First-principles data

| Crystal | Space group | Case | Theory | Substitutional energy [eV] |
|---|---|---|---|---|
| CdTe | P3m1 | $\mathrm{In_{Cd}}$, 1 in every 18 substituted | PET-OMat-S (machine-learned potential) | 0.46 |